When the 14 O atoms (those within 4 Å of the defect) at an O vacancy holding one H (charge -1; as H on metal; the missing O was bonded to 2 In and 1 Zn; nearest metals In at 1.9 Å, Zn at 2.2 Å, In at 2.2 Å, Ga at 3.3 Å and Ga at 3.6 Å) in amorphous form of InGaZnO4 is calculated with r2SCAN meta-GGA (remark: not checked against measurements; a learned potential made the glass; it may ionize in a larger cell; metals trap two of the electrons, and in HSE06 such forms are almost never as stable as charge +1; includes a lasting rearrangement of the glass; without the cell's charged background, about 0.2 eV higher per unit of positive charge), the mean initial-state O 1s binding-energy shift (relative to the same atoms without the defect) is -0.08 eV.